Computed values

Q: What does PBE0 give for K9Te3HF2 (P-3m1) (remark: doubtful: it includes the strain energy of another functional's geometry)?
A: The energy of mixing from K3TeF and K3TeH in the Pm-3m structure is -0.349 meV/atom.